Calculated properties

ErCsSe₄ (No. 125), (100) face, slab thickness = 6.1 Å by DFT-PBEsol (remark: not the ground state) => CBM depth below vacuum 4.53 eV
ordered Ta₀.₅Nb₀.₅N (No. 187), oxygen atom occupying a nitrogen lattice site (ON), 1 out of 24 by DFT-r2SCAN => average DOS within approximately ±0.4 eV of the Fermi level 0.133 states/eV per atom
NiRu3Si8 (Pm-3m) by DFT-PBEsol => average volume per atom 14.3 Å³/atom
CsK3Br4 (Im-3m), Se substituting for Br, 12.5% Se by DFT-PBEsol => cell spin magnetic moment 1 Bohr magnetons, largest on-site spin moment 0.466 Bohr magnetons